When RuO4 adsorbed on a full inhibitor layer of butyltrihydroxysilane (bound by Si(nBu)(OH)3 + H* → SiC4H11O2* + H2O; 2.8 per nm²), less one molecule per cell, on amorphous SiO2 with 4.1 OH per nm² (1.45 nm² cell, gas at 10 Pa) is calculated with transition-state theory on HSE06-D3(BJ)//r²SCAN+rVV10 (remark: not checked against measurements; one patch of a glass that a learned potential made; the slab has a lower form; with estimated vibrations), the log10 of the equilibrium fractional coverage by the intact molecule, ignoring reactions (250 °C) is -5.8. We ran transition-state theory on r²SCAN+rVV10 on MoO2Cl2 adsorbed on a full inhibitor layer of hexamethyldisilazane (bound by SiMe3(NHSiMe3) + H* → SiC3H9* + SiC3H11N; 2.7 per nm²) on a-Al₂O₃ (7.2 OH/nm²) (1.11 nm² cell, gas at 10 Pa) (remark: not checked against measurements; one patch of a glass that a learned potential made; the slab has a lower form; with estimated vibrations) and found that its log10 of the equilibrium fractional coverage by the intact molecule, ignoring reactions (400 °C) is -9.7. When MoO2Cl2 adsorbed on a full inhibitor layer of benzotriazole (bound by benzotriazole → C6H4N3* + ½ H2; 5.0 per nm²), less one molecule per cell, on clean TiN(100) surface (1.78 nm² cell, gas at 10 Pa) is calculated with transition-state theory on rev-vdW-DF2//r²SCAN+rVV10 (remark: not checked against measurements; it binds more strongly between the inhibitors; its electronic state is in doubt; with estimated vibrations), the log10 of the equilibrium fractional coverage by the intact molecule, ignoring reactions (400 °C) is -10.6. When H2 adsorbed on a full inhibitor layer of (dimethylamino)trimethylsilane (bound by SiMe3(NMe2) → SiC5H14N* + ½ H2; 1.9 per nm²) on clean Ru(0001) surface (1.57 nm² cell, gas at 10 Pa) is calculated with transition-state theory on r²SCAN+rVV10 (remark: this method missed its lab check on layers' densities and losses; includes a rearrangement of the surface; the adsorbed molecule has a nearly broken bond), the log10 of the equilibrium fractional coverage by the intact molecule, ignoring reactions (250 °C) is -7.4. We ran transition-state theory on HSE06-D3(BJ)//r²SCAN+rVV10 on iodoethane adsorbed on amorphous Si₃N₄, surface groups: 4.3 NH₂/nm² + 4.3 NH/nm² (1.16 nm² cell, gas at 10 Pa) (remark: not checked against measurements; one patch of a glass that a learned potential made; the slab has a lower form) and found that its log10 of the equilibrium fractional coverage by the intact molecule, ignoring reactions (250 °C) is -6.3. When Mo(C6H6)2 adsorbed on a full inhibitor layer of butanethiol (bound by BuSH → C4H9* + S* + ½ H2; 2.7 per nm²), less one molecule per cell, on clean W(110) surface (1.48 nm² cell, gas at 10 Pa) is calculated with transition-state theory on optB88-vdW//r²SCAN+rVV10 (remark: not checked against measurements; a structure isn't fully relaxed; the inhibitors move aside, over an unknown barrier; with estimated vibrations), the log10 of the equilibrium fractional coverage by the intact molecule, ignoring reactions (250 °C) is 0.0. We ran transition-state theory on optB88-vdW//r²SCAN+rVV10 on trimethylaluminium adsorbed on a-HfO₂ (6.7 OH/nm²) (1.19 nm² cell, gas at 10 Pa) (remark: not checked against measurements; one patch of a glass that a learned potential made) and found that its log10 of the equilibrium fractional coverage by the intact molecule, ignoring reactions (250 °C) is -0.7. We ran transition-state theory on r²SCAN+rVV10 on tricarbonyl(trimethylenemethane)ruthenium adsorbed on a full inhibitor layer of 1-hexyne (bound by BuCCH → C6H9* + ½ H2; 6.1 per nm²) on bare Cu(111) (1.48 nm² cell, gas at 10 Pa) (remark: not checked against measurements; with estimated vibrations) and found that its log10 of the equilibrium fractional coverage by the intact molecule, ignoring reactions (250 °C) is -11.5. When tetrakis(dimethylamido)hafnium adsorbed on a full inhibitor layer of acetic acid (bound by AcOH + OH* → C2H3O2* + H2O; 3.8 per nm²) on disordered RuO2 layer on Ru(0001), with 3.8 OH per nm² (a model of ruthenium's native oxide) (1.57 nm² cell, gas at 10 Pa) is calculated with transition-state theory on rev-vdW-DF2//r²SCAN+rVV10 (remark: not checked against measurements; its electronic state is in doubt; one patch of a glass that a learned potential made; with estimated vibrations), the log10 of the equilibrium fractional coverage by the intact molecule, ignoring reactions (250 °C) is -9.6. When PCl3 adsorbed on adsorbate-free Si₀.₅Ge₀.₅(100) with p(2×2) dimer buckling (1.22 nm² cell, gas at 10 Pa) is calculated with transition-state theory on rev-vdW-DF2//r²SCAN+rVV10 (remark: not checked against measurements; one random arrangement of the alloy), the log10 of the equilibrium fractional coverage by the intact molecule, ignoring reactions (250 °C) is -5.3.